DFT results

## SnSO [Pna2$_1$, orthorhombic]
PBEsol results
remark: doubtful: it includes the strain energy of another functional's geometry
SnO$_2$–SnS$_2$ mixing energy (Pbcn endmembers as reference): 212.8 meV/atom